Q: What does r²SCAN+rVV10 give for the band of the rock of CH3 bonded to N (the lower in wavenumber of 2 such; 3 modes per cell) at the reacting site after the step O-H* + Hf(NEtMe)4 → O-Hf(NEtMe)3* + HNEtMe on OH-terminated amorphous SiO₂ (4.1 OH nm⁻²) (cell covering 1.5 square nanometres) (remark: such values missed their lab check in r2SCAN+rVV10; one small patch, and a learned potential made the glass; the product may have lower forms)?
A: The lowest harmonic frequency in the band is 1106 cm-1 and the highest harmonic normal-mode frequency within the band is 1130 cm-1.

Task: estimate the r²SCAN+rVV10 result for the band of the antisymmetric deformation of CH3 bonded to C (4 modes per cell) at the reacting site after the step Ru(dmbd)(CO)3 → Ru(dmbd)(CO)2* + CO* (dmbd = 2,3-dimethylbutadiene) on pristine Mo(110) (cell covering 1.1 square nanometres) (remark: such values missed their lab check in r2SCAN+rVV10; the product may have lower forms).
Answer: lowest harmonic frequency in the band 1451 cm-1 and highest harmonic normal-mode frequency within the band 1488 cm-1

Q: What does r²SCAN+rVV10 give for the band of the antisymmetric deformation of CH3 bonded to Si (6 modes per cell) at the reacting site before the step O-SiMe3* + TiCl4 → O-TiCl3* + SiMe3Cl (earlier: SiMe3(NMe2) binds at O-H and loses NMe2 as HNMe2) on hydroxylated α-Al2O3(0001), with 15.3 bridging OH per nm² (1.4 nm² cell) (remark: such values missed their lab check in r2SCAN+rVV10)?
A: The lowest harmonic frequency in the band is 1448 cm-1 and the highest harmonic normal-mode frequency within the band is 1489 cm-1.

Q: What does r²SCAN+rVV10 give for the band of the umbrella of CH3 bonded to Si (3 modes per cell) at the reacting site after the step N-H* + SiMe3(NMe2) → N-SiMe3* + HNMe2 on monoclinic HfO₂(001) surface after amination, with 3.8 bridging NH₂ per nm² and 3.8 bridging OH per nm² (cell covering 1.1 square nanometres) (remark: such values missed their lab check in r2SCAN+rVV10; the product may have lower forms)?
A: The lowest harmonic frequency in the band is 1251 cm-1 and the highest harmonic normal-mode frequency within the band is 1261 cm-1.

Q: What does r²SCAN+rVV10 give for the band of the skeletal bend at CH bonded to two C and Ru (mixed with the antisymmetric Ru-C stretch of CH bonded to two C and Ru; the 3rd highest in wavenumber of 3 such; 2 modes per cell) at the reacting site after the step Ru(EtCp)2 → C14H17Ru* + H* (Ru(EtCp)2 dissociates at a C-H bond of an ethyl's CH3) on Ir(111) with a (2×2) O adlayer at quarter-monolayer coverage in fcc hollows (cell covering 1.0 square nanometres) (remark: such values missed their lab check in r2SCAN+rVV10; the product may have lower forms)?
A: The lowest harmonic frequency in the band is 587 cm-1 and the highest harmonic normal-mode frequency within the band is 606 cm-1.

Q: What does r²SCAN+rVV10 give for the band of the antisymmetric N-H stretch of weakly hydrogen-bonded NH2 bonded to Hf and Si (2 modes per cell) at the reacting site after the step N-HfCl3* + N2H4 → N-HfCl2(NHNH2)* + HCl (earlier: HfCl4 binds at N-H and loses Cl as HCl) on β-Si3N4(0001) with 6.0 NH2 and 6.0 NH per nm² (1.5 nm² cell) (remark: such values missed their lab check in r2SCAN+rVV10; the product may have lower forms)?
A: The lowest harmonic frequency in the band is 3531 cm-1 and the highest harmonic normal-mode frequency within the band is 3565 cm-1.